Computed values

Diffusion of interstitial Au in zinc-blende SiGe (an ordered alloy, path: the lowest for long-range travel, charge -1) was studied in HSE06 (remark: a rival form or path lies close; not checked against measurements), where its lowest principal value of the migration dipole tensor, P_saddle − ⟨P_ground⟩ with the ground state averaged over its orientations (positive when it dilates the lattice) equals -11.4 eV, its second-largest eigenvalue of the migration dipole tensor P_sad − ⟨P_gs⟩, ground state averaged over its orientations, positive sign for dilation equals 5.7 eV and its highest principal value of the activation elastic dipole tensor (saddle point minus orientation-averaged ground state, positive for expansion) equals 5.7 eV.
Within ωB97X-D3(BJ), the gas-phase proton-transfer reaction HfCl4 + CH3OH → Hf(CH3O)Cl3 + HCl is found to have a length of the reacting Hf–Cl bond in the first reactant of 2.31 Å, a Mayer bond order in reactant 1 of the Hf–Cl bond involved in the reaction of 1.17, a first reactant's Hirshfeld charge on hafnium of 0.66 e, an internuclear distance of the reacting H–O bond in the second reactant of 0.96 Å and a Mayer bond order of the reacting H-O bond in the second reactant of 0.98.